{"compound": "Ge2SiC", "space_group": "P-4m2", "system": "-2% biaxial strain in the (100) plane", "method": "GFN1-xTB (tight binding)", "near-Fermi-level density of states (DOS, window half-width ≈ 0.2 eV) [states/eV per atom]": 0.114, "E_strained − E_unstrained [meV/atom]": 7.850, "average in-plane normal stress (+ tensile, − compressive) [GPa]": -3.467}
{"compound": "GaSb", "space_group": "I-4m2", "system": "-2.25% uniaxial strain along [110], other dimensions held", "method": "RPBE", "near-Fermi-level density of states (DOS, window half-width ≈ 0.2 eV) [states/eV per atom]": 0.421, "mean magnitude of the group velocity on the Fermi surface [10⁵ m/s]": 11.36, "uniaxial stress (tension positive) [GPa]": -2.251}